Computed values

## Na2(N3)Br [P21/c]
r2SCAN+rVV10 results
density: 2.59 g/cm3
decomposition energy ΔE$_{d}$ (compound minus competing phases): 40 meV/atom
E$_{coh}$: 3.70 eV/atom

## Ca$_{2}$IrMnO$_{6}$ [No. 14]
r2SCAN results
density: 6.44 g/cm3
decomposition energy ΔE$_{d}$ (compound minus competing phases): 31 meV/atom
E$_{coh}$: 5.39 eV/atom
total DOS at the Fermi energy: 0.10 per eV per atom

## KVP [P4/nmm]
r2SCAN results
density: 2.38 g/cm3
decomposition energy ΔE$_{d}$ (compound minus competing phases): 35 meV/atom
E$_{coh}$: 3.60 eV/atom
total DOS at the Fermi energy: 0.14 per eV per atom

## Th4Pa3Ru3 [P63mc]
r2SCAN results
density: 12.60 g/cm3
decomposition energy ΔE$_{d}$ (compound minus competing phases): 37 meV/atom
E$_{coh}$: 6.54 eV/atom
total DOS at the Fermi energy: 1.32 per eV per atom

## MnReSc [No. 74]
r2SCAN results
density: 9.71 g/cm3
decomposition energy ΔE$_{d}$ (compound minus competing phases): 32 meV/atom
E$_{coh}$: 5.18 eV/atom
total DOS at the Fermi energy: 0.77 per eV per atom

## Rb$_{2}$Te [No. 194]
r2SCAN results
density: 3.86 g/cm3
decomposition energy ΔE$_{d}$ (compound minus competing phases): 31 meV/atom
E$_{coh}$: 2.43 eV/atom
experiment: Rb2Te (phase not stated): density = 3.62 g/cm³ (pycnometric)

## C1b MnPtSn
r2SCAN results
density: 10.25 g/cm3
E$_{coh}$: 4.61 eV/atom
total DOS at the Fermi energy: 0.56 per eV per atom

## FeMn$_{2}$S$_{3}$ [No. 182]
r2SCAN results
density: 4.40 g/cm3
decomposition energy ΔE$_{d}$ (compound minus competing phases): 70 meV/atom
E$_{coh}$: 4.19 eV/atom

## BaF$_{2}$ [No. 36]
r2SCAN+rVV10 results
density: 5.78 g/cm3
decomposition energy ΔE$_{d}$ (compound minus competing phases): 69 meV/atom
E$_{coh}$: 5.49 eV/atom
experiment: BaF2 (Fm-3m): cohesive energy = 366.7 kcal/mol, or 5.301 eV per atom; BaF2 (fluorite, Fm-3m): density = 4.83 g/cm³

## CaMnSn [No. 129]
PBE results
density: 4.79 g/cm3
decomposition energy ΔE$_{d}$ (compound minus competing phases): 134 meV/atom
E$_{coh}$: 3.30 eV/atom
total DOS at the Fermi energy: 0.09 per eV per atom

## CaHgZn [P63/mmc]
r2SCAN results
density: 7.34 g/cm3
decomposition energy ΔE$_{d}$ (compound minus competing phases): 15 meV/atom
E$_{coh}$: 1.78 eV/atom
total DOS at the Fermi energy: 0.48 per eV per atom

## HfO$_{3}$Pb [No. 62]
r2SCAN results
density: 9.61 g/cm3
decomposition energy ΔE$_{d}$ (compound minus competing phases): 112 meV/atom
E$_{coh}$: 6.21 eV/atom

## Cs$_{3}$CuO$_{3}$ [No. 176]
r2SCAN results
density: 4.59 g/cm3
decomposition energy ΔE$_{d}$ (compound minus competing phases): 19 meV/atom
E$_{coh}$: 3.21 eV/atom

## Lu2MgSe4 [I-4m2]
r2SCAN+rVV10 results
density: 6.73 g/cm3
E$_{coh}$: 4.94 eV/atom

## Au$_{2}$HgSe$_{2}$ [No. 12]
r2SCAN+rVV10 results
density: 9.44 g/cm3
E$_{coh}$: 2.86 eV/atom

## AlF$_{6}$K$_{2}$Ni [No. 139]
r2SCAN+U results
density: 3.43 g/cm3
decomposition energy ΔE$_{d}$ (compound minus competing phases): 151 meV/atom

## ordered BaTe$_{0.5}$Se$_{1.5}$ [No. 7]
r2SCAN+rVV10 results
density: 5.09 g/cm3
E$_{coh}$: 4.07 eV/atom

## Li$_{5}$NO [No. 44]
r2SCAN results
density: 1.35 g/cm3
decomposition energy ΔE$_{d}$ (compound minus competing phases): 101 meV/atom
E$_{coh}$: 3.22 eV/atom

## Cs$_{2}$Mo$_{6}$O$_{19}$ [No. 225]
r2SCAN+U results
density: 4.11 g/cm3
decomposition energy ΔE$_{d}$ (compound minus competing phases): 29 meV/atom

## GeLi$_{2}$MgPd$_{2}$ [No. 156]
r2SCAN results
density: 6.07 g/cm3
decomposition energy ΔE$_{d}$ (compound minus competing phases): 115 meV/atom
E$_{coh}$: 3.31 eV/atom
total DOS at the Fermi energy: 0.34 per eV per atom

## PrNiTeO6 [P21/c]
r2SCAN results
density: 6.12 g/cm3
decomposition energy ΔE$_{d}$ (compound minus competing phases): -33 meV/atom

## KNaAu3In [R3m]
r2SCAN results
density: 9.28 g/cm3
decomposition energy ΔE$_{d}$ (compound minus competing phases): 60 meV/atom
E$_{coh}$: 2.77 eV/atom
total DOS at the Fermi energy: 0.27 per eV per atom

## HfO$_{4}$Ra$_{2}$ [No. 139]
r2SCAN results
density: 9.33 g/cm3
decomposition energy ΔE$_{d}$ (compound minus competing phases): -14 meV/atom
E$_{coh}$: 6.25 eV/atom

## K$_{3}$Se$_{5}$Ta [No. 4], NM calculation
r2SCAN+rVV10 results
density: 4.63 g/cm3
E$_{coh}$: 3.86 eV/atom
total DOS at the Fermi energy: 0.495 per eV per atom